HfB2 in P6/mmm, hexagonal by r²SCAN → unit-cell edge length c 3.481 Å [measured: a = 3.142, c = 3.477 Å (AlB2 type)]